Calculations on a Ga atom (bonded to 4 O; 3.95 Å from the defect) at an O vacancy holding one H (charge -1; as H on metal; the missing O was bonded to 3 In and 1 Ga; nearest metals In at 1.6 Å, Ga at 1.7 Å, In at 2.4 Å, In at 2.4 Å and Ga at 3.6 Å) in a-InGaO (In:Ga = 1:1) with HSE06 on r2SCAN geometries (remark: such values missed their lab check; a learned potential made the glass; metals trap two of the electrons, and in HSE06 such forms are almost never as stable as charge +1) yield a ⁷¹Ga C_Q of 17.0 MHz.